Relaxed structures from a DFT study of atomic Cl adsorbed on Si-terminated NiSi2(111) precovered with 7.8 CO per nm²

They can include metastable forms and reference structures, such as a clean host or a free molecule. Learned potentials proposed many of the starting structures, and made any amorphous part.

A slab (C9ClNi36O9Si72), relaxed in rev-vdW-DF2 with the first 54 atoms held:
127
Lattice="11.5344 0 0 -5.7672 9.9891 0 0 0 27.5" pbc="T T F"
Si 0 2.22 6
Si 3.845 2.22 6
Si 7.69 2.22 6
Si -1.922 5.55 6
Si 1.922 5.55 6
Si 5.767 5.55 6
Si -3.845 8.879 6
Si 0 8.879 6
Si 3.845 8.879 6
Ni 1.922 1.11 6.785
Ni 5.767 1.11 6.785
Ni 9.612 1.11 6.785
Ni 0 4.44 6.785
Ni 3.845 4.44 6.785
Ni 7.69 4.44 6.785
Ni -1.922 7.769 6.785
Ni 1.922 7.769 6.785
Ni 5.767 7.769 6.785
Si 0 0 7.57
Si 3.845 0 7.57
Si 7.69 0 7.57
Si -1.922 3.33 7.57
Si 1.922 3.33 7.57
Si 5.767 3.33 7.57
Si -3.845 6.659 7.57
Si 0 6.659 7.57
Si 3.845 6.659 7.57
Si 1.922 1.11 9.139
Si 5.767 1.11 9.139
Si 9.612 1.11 9.139
Si 0 4.44 9.139
Si 3.845 4.44 9.139
Si 7.69 4.44 9.139
Si -1.922 7.769 9.139
Si 1.922 7.769 9.139
Si 5.767 7.769 9.139
Ni 0 0 9.924
Ni 3.845 0 9.924
Ni 7.69 0 9.924
Ni -1.922 3.33 9.924
Ni 1.922 3.33 9.924
Ni 5.767 3.33 9.924
Ni -3.845 6.659 9.924
Ni 0 6.659 9.924
Ni 3.845 6.659 9.924
Si 0 2.22 10.709
Si 3.845 2.22 10.709
Si 7.69 2.22 10.709
Si -1.922 5.55 10.709
Si 1.922 5.55 10.709
Si 5.767 5.55 10.709
Si -3.845 8.879 10.709
Si 0 8.879 10.709
Si 3.845 8.879 10.709
Si 7.701 0.002 12.291
Si -1.888 3.325 12.291
Si 1.968 3.309 12.29
Si 5.799 3.303 12.293
Si -3.813 6.652 12.276
Si 0.027 6.671 12.29
Si 3.879 6.654 12.285
Si -5.738 9.983 12.276
Si -1.897 9.978 12.261
Ni 0.043 2.207 13.046
Ni 1.957 5.544 13.03
Ni 5.803 5.533 13.049
Ni -1.89 5.557 13.046
Ni -3.812 8.874 13.033
Ni 3.885 2.178 13.105
Ni 7.726 2.216 13.064
Ni 0.003 8.898 13.107
Ni 3.868 8.882 13.051
Si 9.662 1.111 13.846
Si 0.028 4.431 13.817
Si 3.884 4.415 13.835
Si 7.738 4.445 13.84
Si 1.941 7.779 13.833
Si 5.796 7.764 13.799
Si 1.944 1.09 13.916
Si -1.908 7.761 13.914
Si 5.814 1.113 13.961
Si 2 5.563 15.347
Si 0.111 2.245 15.444
Si 7.753 2.221 15.447
Si 5.792 5.537 15.426
Si -1.813 5.578 15.44
Si -3.846 8.847 15.404
Si 3.871 8.856 15.428
Si 3.841 2.192 15.48
Si -0.005 8.844 15.477
Ni 9.69 1.115 16.14
Ni 3.889 4.433 16.144
Ni 0.082 4.451 16.114
Ni 7.764 4.451 16.131
Ni 5.774 7.741 16.083
Ni 1.959 7.761 16.141
Ni 1.933 1.047 16.337
Ni -1.943 7.75 16.336
Ni 5.879 1.144 16.378
Si -1.832 3.347 16.859
Si 5.818 3.399 16.884
Si 7.661 6.635 16.882
Si -1.949 9.934 16.906
Si 2.031 9.948 16.882
Si 5.766 9.925 16.885
Si 3.885 6.653 16.967
Si 2.015 3.858 17.311
Si 0.516 6.429 17.304
C 5.057 0.666 18.149
C 1.962 2.05 18.063
C -1.072 7.285 18.07
C 8.136 0.063 18.695
C -1.909 3.345 18.694
C 6.059 3.65 18.696
C 1.232 5.13 18.656
C 7.421 6.694 18.712
C 5.7 9.706 18.718
Cl 3.989 6.729 19.083
O 1.959 1.746 19.213
O -1.334 7.432 19.22
O 5.281 0.804 19.306
O 8.312 0.165 19.829
O 9.535 3.313 19.845
O 6.224 3.759 19.832
O 0.898 4.935 19.787
O 7.302 6.78 19.854
O 5.697 9.564 19.86

A slab (C9ClNi36O9Si72), relaxed in rev-vdW-DF2 with the first 54 atoms held:
127
Lattice="11.5344 0 0 -5.7672 9.9891 0 0 0 27.5" pbc="T T F"
Si 0 2.22 6
Si 3.845 2.22 6
Si 7.69 2.22 6
Si -1.922 5.55 6
Si 1.922 5.55 6
Si 5.767 5.55 6
Si -3.845 8.879 6
Si 0 8.879 6
Si 3.845 8.879 6
Ni 1.922 1.11 6.785
Ni 5.767 1.11 6.785
Ni 9.612 1.11 6.785
Ni 0 4.44 6.785
Ni 3.845 4.44 6.785
Ni 7.69 4.44 6.785
Ni -1.922 7.769 6.785
Ni 1.922 7.769 6.785
Ni 5.767 7.769 6.785
Si 0 0 7.57
Si 3.845 0 7.57
Si 7.69 0 7.57
Si -1.922 3.33 7.57
Si 1.922 3.33 7.57
Si 5.767 3.33 7.57
Si -3.845 6.659 7.57
Si 0 6.659 7.57
Si 3.845 6.659 7.57
Si 1.922 1.11 9.139
Si 5.767 1.11 9.139
Si 9.612 1.11 9.139
Si 0 4.44 9.139
Si 3.845 4.44 9.139
Si 7.69 4.44 9.139
Si -1.922 7.769 9.139
Si 1.922 7.769 9.139
Si 5.767 7.769 9.139
Ni 0 0 9.924
Ni 3.845 0 9.924
Ni 7.69 0 9.924
Ni -1.922 3.33 9.924
Ni 1.922 3.33 9.924
Ni 5.767 3.33 9.924
Ni -3.845 6.659 9.924
Ni 0 6.659 9.924
Ni 3.845 6.659 9.924
Si 0 2.22 10.709
Si 3.845 2.22 10.709
Si 7.69 2.22 10.709
Si -1.922 5.55 10.709
Si 1.922 5.55 10.709
Si 5.767 5.55 10.709
Si -3.845 8.879 10.709
Si 0 8.879 10.709
Si 3.845 8.879 10.709
Si -1.871 3.338 12.291
Si 1.957 3.29 12.278
Si 5.804 3.316 12.286
Si 0.032 6.645 12.282
Si 3.865 6.638 12.268
Si -3.808 6.665 12.287
Si -1.899 9.959 12.29
Si 1.925 9.976 12.291
Si 5.772 9.967 12.282
Ni 7.748 2.222 13.021
Ni 1.958 5.514 13.031
Ni 5.792 5.549 13.037
Ni 0.038 2.19 13.056
Ni 3.886 2.194 13.059
Ni -1.881 5.572 13.095
Ni 0.011 8.842 13.147
Ni 3.826 8.842 13.057
Ni -3.838 8.883 13.062
Si 5.83 1.108 13.828
Si 9.65 1.086 13.832
Si 0.034 4.401 13.842
Si 3.887 4.418 13.816
Si 7.721 4.443 13.806
Si 5.772 7.766 13.837
Si 1.959 1.103 13.918
Si 1.931 7.703 13.899
Si -1.948 7.779 13.961
Si 3.92 2.182 15.447
Si 7.795 2.267 15.387
Si 2.003 5.476 15.392
Si 5.815 5.547 15.402
Si 3.762 8.851 15.396
Si 0.042 2.122 15.466
Si -1.821 5.542 15.467
Si 0.057 8.818 15.51
Si -3.899 8.894 15.456
Ni 5.894 1.104 16.124
Ni 9.649 1.066 16.15
Ni 0.069 4.349 16.136
Ni 3.941 4.391 16.122
Ni 7.761 4.474 16.093
Ni 5.71 7.77 16.146
Ni 2.022 1.108 16.334
Ni 1.927 7.658 16.348
Ni -1.959 7.783 16.395
Si 3.96 0.033 16.892
Si 1.993 3.343 16.912
Si 5.881 3.329 16.865
Si 0.071 6.465 16.947
Si 3.906 6.58 16.913
Si 7.623 6.634 16.907
Si 7.766 0.1 16.959
Si -1.88 3.299 16.977
Si 5.383 9.761 17.252
C 1.235 0.554 18.05
C -1.166 7.241 18.176
C 1.849 8.611 18.155
C 4.46 0.419 18.635
C 2.25 3.48 18.734
C 5.789 3.502 18.692
C 4.002 6.348 18.735
C 7.258 6.504 18.712
C 4.598 9.28 18.947
Cl 9.6 3.314 19.092
O 1.581 0.58 19.193
O -1.422 7.373 19.323
O 1.627 8.293 19.275
O 4.752 0.566 19.74
O 5.72 3.559 19.846
O 2.402 3.623 19.869
O 3.978 6.175 19.878
O 7.116 6.483 19.858
O 4.672 9.275 20.099

A slab (C9ClNi36O9Si72), relaxed in rev-vdW-DF2 with the first 54 atoms held:
127
Lattice="11.5344 0 0 -5.7672 9.9891 0 0 0 27.5" pbc="T T F"
Si 0 2.22 6
Si 3.845 2.22 6
Si 7.69 2.22 6
Si -1.922 5.55 6
Si 1.922 5.55 6
Si 5.767 5.55 6
Si -3.845 8.879 6
Si 0 8.879 6
Si 3.845 8.879 6
Ni 1.922 1.11 6.785
Ni 5.767 1.11 6.785
Ni 9.612 1.11 6.785
Ni 0 4.44 6.785
Ni 3.845 4.44 6.785
Ni 7.69 4.44 6.785
Ni -1.922 7.769 6.785
Ni 1.922 7.769 6.785
Ni 5.767 7.769 6.785
Si 0 0 7.57
Si 3.845 0 7.57
Si 7.69 0 7.57
Si -1.922 3.33 7.57
Si 1.922 3.33 7.57
Si 5.767 3.33 7.57
Si -3.845 6.659 7.57
Si 0 6.659 7.57
Si 3.845 6.659 7.57
Si 1.922 1.11 9.139
Si 5.767 1.11 9.139
Si 9.612 1.11 9.139
Si 0 4.44 9.139
Si 3.845 4.44 9.139
Si 7.69 4.44 9.139
Si -1.922 7.769 9.139
Si 1.922 7.769 9.139
Si 5.767 7.769 9.139
Ni 0 0 9.924
Ni 3.845 0 9.924
Ni 7.69 0 9.924
Ni -1.922 3.33 9.924
Ni 1.922 3.33 9.924
Ni 5.767 3.33 9.924
Ni -3.845 6.659 9.924
Ni 0 6.659 9.924
Ni 3.845 6.659 9.924
Si 0 2.22 10.709
Si 3.845 2.22 10.709
Si 7.69 2.22 10.709
Si -1.922 5.55 10.709
Si 1.922 5.55 10.709
Si 5.767 5.55 10.709
Si -3.845 8.879 10.709
Si 0 8.879 10.709
Si 3.845 8.879 10.709
Si -1.891 3.293 12.294
Si 1.966 3.314 12.297
Si 5.802 3.31 12.289
Si -3.801 6.646 12.288
Si 0.039 6.636 12.282
Si 3.878 6.647 12.29
Si -5.741 9.977 12.293
Si -1.892 9.988 12.273
Si 1.939 9.969 12.273
Ni -1.88 5.516 13.048
Ni 5.813 5.54 13.048
Ni 0.014 8.86 13.011
Ni 0.041 2.199 13.068
Ni 3.892 2.205 13.073
Ni 7.712 2.18 13.061
Ni 1.967 5.537 13.069
Ni -3.803 8.877 13.054
Ni 3.858 8.875 13.056
Si 0.049 4.425 13.847
Si 7.726 4.402 13.818
Si -1.887 7.743 13.816
Si 1.932 7.766 13.839
Si 5.792 7.775 13.807
Si 1.982 1.104 13.871
Si 5.796 1.074 13.909
Si 9.631 1.101 13.859
Si 3.895 4.427 13.876
Si -1.863 5.513 15.435
Si 5.847 5.569 15.397
Si -3.807 8.844 15.435
Si -0.007 8.867 15.388
Si 0.06 2.184 15.455
Si 7.653 2.198 15.483
Si 3.953 2.256 15.48
Si 2.012 5.56 15.478
Si 3.855 8.846 15.45
Ni 9.653 1.084 16.149
Ni 0.089 4.407 16.149
Ni 7.762 4.408 16.109
Ni -1.902 7.707 16.113
Ni 1.913 7.779 16.134
Ni 5.784 7.773 16.094
Ni 1.993 1.091 16.172
Ni 3.944 4.495 16.191
Ni 5.766 1.036 16.291
Si -1.871 3.308 16.843
Si 2.035 3.327 16.885
Si -3.82 6.638 16.888
Si 0.032 6.649 16.876
Si -1.917 9.89 16.895
Si -5.717 9.958 16.861
Si 1.954 9.951 16.913
Si 3.874 6.701 16.989
Si 5.896 4.044 17.425
C 5.524 2.202 17.89
C 0.039 0.079 18.699
C 8.014 0.194 18.721
C -1.73 3.305 18.672
C 1.926 3.317 18.725
C -0.091 6.437 18.702
C -1.842 9.604 18.749
C 7.277 6.398 18.773
O 5.032 1.88 18.947
C 6.574 4.989 19.018
Cl 3.712 6.867 19.096
O -4.068 7.18 19.673
O 0.023 0.169 19.849
O -1.64 3.273 19.825
O -0.18 6.324 19.848
O -1.85 9.248 19.841
O 8.161 0.336 19.857
O 1.819 3.308 19.874
O 6.653 4.446 20.095

A slab (C9Ni36O9Si72), relaxed in rev-vdW-DF2 with the first 54 atoms held:
126
Lattice="11.5344 0 0 -5.7672 9.9891 0 0 0 27.5" pbc="T T F"
Si 0 2.22 6
Si 3.845 2.22 6
Si 7.69 2.22 6
Si -1.922 5.55 6
Si 1.922 5.55 6
Si 5.767 5.55 6
Si -3.845 8.879 6
Si 0 8.879 6
Si 3.845 8.879 6
Ni 1.922 1.11 6.785
Ni 5.767 1.11 6.785
Ni 9.612 1.11 6.785
Ni 0 4.44 6.785
Ni 3.845 4.44 6.785
Ni 7.69 4.44 6.785
Ni -1.922 7.769 6.785
Ni 1.922 7.769 6.785
Ni 5.767 7.769 6.785
Si 0 0 7.57
Si 3.845 0 7.57
Si 7.69 0 7.57
Si -1.922 3.33 7.57
Si 1.922 3.33 7.57
Si 5.767 3.33 7.57
Si -3.845 6.659 7.57
Si 0 6.659 7.57
Si 3.845 6.659 7.57
Si 1.922 1.11 9.139
Si 5.767 1.11 9.139
Si 9.612 1.11 9.139
Si 0 4.44 9.139
Si 3.845 4.44 9.139
Si 7.69 4.44 9.139
Si -1.922 7.769 9.139
Si 1.922 7.769 9.139
Si 5.767 7.769 9.139
Ni 0 0 9.924
Ni 3.845 0 9.924
Ni 7.69 0 9.924
Ni -1.922 3.33 9.924
Ni 1.922 3.33 9.924
Ni 5.767 3.33 9.924
Ni -3.845 6.659 9.924
Ni 0 6.659 9.924
Ni 3.845 6.659 9.924
Si 0 2.22 10.709
Si 3.845 2.22 10.709
Si 7.69 2.22 10.709
Si -1.922 5.55 10.709
Si 1.922 5.55 10.709
Si 5.767 5.55 10.709
Si -3.845 8.879 10.709
Si 0 8.879 10.709
Si 3.845 8.879 10.709
Si 7.698 0 12.287
Si -1.885 3.324 12.291
Si 1.97 3.312 12.287
Si 5.798 3.298 12.29
Si -3.81 6.651 12.275
Si 0.032 6.669 12.287
Si 3.88 6.654 12.279
Si -5.74 9.986 12.273
Si -1.901 9.975 12.261
Ni 0.046 2.212 13.044
Ni 1.964 5.546 13.044
Ni -1.885 5.556 13.044
Ni -3.819 8.872 13.036
Ni 3.883 2.175 13.104
Ni 7.728 2.213 13.061
Ni 5.803 5.529 13.052
Ni 0 8.894 13.105
Ni 3.864 8.882 13.054
Si 9.667 1.11 13.841
Si 0.035 4.434 13.822
Si 3.886 4.408 13.831
Si 7.739 4.445 13.832
Si 1.936 7.781 13.83
Si 5.792 7.761 13.786
Si 1.943 1.089 13.916
Si -1.91 7.76 13.912
Si 5.813 1.108 13.957
Si 7.756 2.216 15.44
Si 0.115 2.254 15.434
Si 5.777 5.536 15.419
Si -1.803 5.572 15.431
Si 2.032 5.577 15.359
Si -3.85 8.845 15.409
Si 3.869 8.838 15.419
Si 3.839 2.177 15.482
Si -0.015 8.839 15.479
Ni 9.696 1.123 16.129
Ni 3.893 4.403 16.146
Ni 7.775 4.443 16.116
Ni 0.09 4.453 16.114
Ni 5.776 7.739 16.072
Ni 1.942 7.775 16.144
Ni 1.93 1.043 16.337
Ni -1.949 7.746 16.332
Ni 5.877 1.136 16.372
Si -1.826 3.347 16.851
Si 5.832 3.391 16.864
Si 7.662 6.622 16.854
Si -1.95 9.93 16.915
Si 5.761 9.929 16.865
Si 2.038 9.959 16.863
Si 3.889 6.653 17.011
Si 2.011 3.847 17.307
Si 0.516 6.424 17.304
C 5.068 0.663 18.148
C 1.927 2.038 18.065
C -1.094 7.25 18.066
C 8.169 0.096 18.666
C -1.857 3.371 18.688
C 6.094 3.645 18.67
C 1.309 5.166 18.659
C 7.287 6.682 18.657
C 5.66 9.563 18.668
O 1.869 1.725 19.211
O -1.395 7.355 19.211
O 5.3 0.802 19.303
O 8.338 0.222 19.8
O -1.914 3.363 19.842
O 6.269 3.732 19.807
O 1.049 5.015 19.815
O 7.086 6.736 19.792
O 5.602 9.355 19.801
